CaZn$_{2}$N$_{2}$ [Ibca]; DFT-r2SCAN; formation energy: -0.36 eV/atom
Fe$_{2}$SiN$_{3}$ [Cmc2$_{1}$]; DFT-r2SCAN; formation energy: -0.52 eV/atom